First-principles data

* Mg3Hg3Se5S (Cm), ε_biax = +1.5% in the (001) plane, all other strains zero: PBE mean NN distance 2.602 Å, min. Mg–1NN distance 2.493 Å, longest Mg bond length in the first coordination shell 2.655 Å
* Ta2AsP (P-6m2), uniaxial strain ∥ [11-20]: +2%: SevenNet-0 (machine-learned potential) (remark: without LO-TO splitting) maximum zone-center phonon frequency (no LO-TO splitting) 299 cm⁻¹
* WSSe, sheet, +3% uniaxial strain in its plane, at right angles to a shortest lattice vector: PBEsol lattice parameter a 3.193 Å, lattice parameter b 5.717 Å, mean NN distance 2.445 Å, vertical height h between the lowest and highest atoms 3.345 Å, min. Se–1NN distance 2.522 Å, longest Se bond length in the first coordination shell 2.553 Å
* germanium dioxide (P41212): HSE06 calculated minimum direct energy gap 5.464 eV; vs observed: GeO2 (rutile, P42/mnm): band gap 4.68 eV
* Li6CuAl (P-6m2): r2SCAN density of states within about 0.2 eV of the Fermi energy 0.359 states/eV per atom
* niobium diarsenide (I4/mmm): r²SCAN+rVV10 density of states within about 0.2 eV of the Fermi energy 0.448 states/eV per atom
* PbBiFeTiO6 (Imm2), +2% biaxial strain in the (001) plane: r2SCAN conduction-band effective mass 1.47 mₑ
* ScPb2NbO6 (Amm2), -1.5% biaxial strain in the (001) plane, other dimensions held: BLYP conduction-band effective mass 1.05 mₑ